Within SCAN+rVV10, cubic Zr-Au-Zn compound ZrAuZn2 (Fm-3m, #225) (with the lattice vectors of TiAuZn2) is found to have a density of states within about 0.2 eV of the Fermi level of 0.431 states/eV per atom and a mean Fermi velocity of 5.006 10⁵ m/s.